At the rev-vdW-DF2 level, cyclo[C(CH3)CH2CH2CH2CH2] on the Al-terminated D0₂₃-ZrAl3 (110) facet (remark: this method missed its lab check) shows an E_f (vs. CH4(g), H2(g)) of 4.02 eV.

At the RPBE//rev-vdW-DF2 level, Hf(CH3)(NH3)Cp2 adsorbed on Hf/N-terminated HfN(100) (remark: the same calculation in rev-vdW-DF2 missed its lab check) shows a formation energy relative to Hf(s), CH4(g), NH3(g) and H2(g) of 12.68 eV.

According to r²SCAN+rVV10//rev-vdW-DF2, Al(C2H5)Cp adsorbed on Al-terminated Ni2Al3(10-11) (remark: the same calculation in rev-vdW-DF2 missed its lab check; an adsorbate's ring lies on the surface, and has nearly left its metal) has a formation energy, ΔE_form, using solid Al, CH4 gas and H2 gas as references of 6.44 eV.

According to DFT-HSE06, interstitial H near the interface of SiO2 on relaxed Si0.75Ge0.25(001) (8.6 Å into the Si0.75Ge0.25 from interface 1, bonded to 2 Si at charge +1, bonded to 1 Si at charge -1, Fermi level at the VBM of Si0.75Ge0.25, against H2 molecules) (remark: one site in one model; its depth differs with its charge; not checked against measurements) has a formation energy for a defect charge of -1 of 2.03 eV.

At the HISS level, P-for-Si substitution near the SiO2/Si3N4 interface (0.9 Å into the amorphous SiO2 from interface 2, at a site bonded to 1 N + 3 O, Fermi level at the VBM of amorphous Si3N4, against black P and Si) (remark: one site in one model; not checked against measurements) shows a formation energy for a defect charge of +1 of 0.66 eV, a formation energy for a defect charge of 0 of 3.87 eV and a formation energy for a defect charge of -1 of 6.72 eV.

According to r²SCAN+rVV10//rev-vdW-DF2, SiFN(CH3)2 adsorbed on Si-terminated HfSi(210) (axes b < c < a) (remark: the same calculation in rev-vdW-DF2 missed its lab check) has a formation energy w.r.t. CH4(g), NH3(g), SiH4(g), HF(g) and H2(g) of -0.90 eV.

At the HSE06 (relaxed in HSE06) level, Cl interstitial in 2:3:1 (In:Ga:Zn) amorphous In-Ga-Zn oxide (at a site where it rests at charge -1 as a chloride ion, with Cl bonded to In at 2.57 Å, In at 2.65 Å, In at 2.76 Å, Fermi level at the conduction band minimum, against ½Cl2) (remark: a learned potential made the glass; not checked against measurements; one site in one model) shows an energy of formation for charge state -1 of -0.88 eV.

According to DFT-r2SCAN, the O interstitial at SiO2/polar GaN interfaces (3.0 Å into the GaN from interface 1, the Ga face, (0001), of GaN against SiO2, bonded to 4 Ga at charge +2, bonded to 3 Ga + 1 N at charge 0, Fermi level at the VBM of GaN, against O2 molecules) (remark: one site in one model; includes a wider rearrangement of the stack; the defect moves or rebonds away from this site; not checked against measurements) has a formation energy for a defect charge of +2 of -1.29 eV and a formation energy for a defect charge of +1 of -0.43 eV.

At the optB88-vdW//rev-vdW-DF2 level, SiH2CH3 on NiSi(111), Ni/Si-terminated, precovered with EtCp at 1.9 nm⁻² (1.54 nm² cell) (remark: the same calculation in rev-vdW-DF2 missed its lab check on clean surfaces) shows a formation energy taking CH4(g), SiH4(g) and H2(g) as reference states of -0.79 eV.

At the rev-vdW-DF2 level, CHCHCCHO adsorbed on Rh(100) (remark: this method missed its lab check) shows a formation energy taking CH4(g), H2O(g) and H2(g) as reference states of 3.43 eV.

According to DFT-r2SCAN, self-trapped holes (a peroxide at charge +2) in amorphous In-Ga-Zn oxide (In:Ga:Zn = 4:1:1) (on atoms within a few Å of an O site at the top of the valence band, originally bonded to Ga at 1.83 Å, Zn at 1.94 Å, Zn at 2.10 Å, In at 2.17 Å, Fermi level at the conduction band minimum, against the perfect film) (remark: a learned potential made the glass; not checked against measurements, and a related check on crystals missed; a single hole may be bound too weakly; one site in one model; the holes would rather be in the valence band) has an energy of formation for charge state +1 of 1.32 eV.

At the r²SCAN+rVV10//rev-vdW-DF2 level, SiH3 adsorbed on the Si-terminated Mo3Si(110) surface precovered with 14.8 Si atoms/nm² (1.35 nm² cell) (remark: the same calculation in rev-vdW-DF2 missed its lab check on clean surfaces; the surface itself rearranges; the layer has a lower arrangement that the search missed) shows an E_f (vs. SiH4(g), H2(g)) of -0.54 eV and a change in adsorption energy relative to the clean surface (positive = weaker binding) of 0.78 eV.

According to DFT-r2SCAN, H interstitial near the GeO2–Ge(001) interface (0.1 Å into the Ge from interface 2, bonded to 1 O at charge +1, bonded to 1 O at charge -1, Fermi level at the VBM of Ge, against H2 molecules) (remark: one site in one model; the H stays a proton, with its electrons on the stack's own atoms; not checked against measurements) has a formation energy for a defect charge of 0 of 0.82 eV and a formation energy for a defect charge of -1 of 0.78 eV.

According to HISS, interstitial O near the a-Al2O3/a-InGaZn4O7 interface (4.4 Å into the amorphous Al2O3 from interface 1, bonded to 3 Al at charge +2, bonded to 4 Al at charge -2, Fermi level at the VBM of amorphous InGaZn4O7, against O2 molecules) (remark: one site in one model; the defect moves or rebonds away from this site; not checked against measurements) has a formation energy for a defect charge of 0 of 0.82 eV.

According to DFT-HSE06, interstitial O near the a-Al2O3/a-In3GaZn2O8 interface (5.0 Å into the amorphous Al2O3 from interface 2, bonded to 2 Al + 1 O at charge 0, bonded to 3 Al at charge -2, Fermi level at the VBM of amorphous In3GaZn2O8, against O2 molecules) (remark: one site in one model; not checked against measurements) has a formation energy for a defect charge of 0 of 1.06 eV.

According to DFT-r2SCAN, a Ga vacancy near the interface of HfO2 on GaAs(110) (1.1 Å into the GaAs from interface 2, the lower (110) face of GaAs against HfO2, at a site bonded to 3 As + 1 O, Fermi level at the VBM of GaAs, against α-Ga) (remark: one site in one model; the defect moves or rebonds away from this site; not checked against measurements) has a formation energy for a defect charge of +1 of 2.85 eV, a formation energy for a defect charge of 0 of 2.49 eV and a formation energy for a defect charge of -1 of 2.41 eV.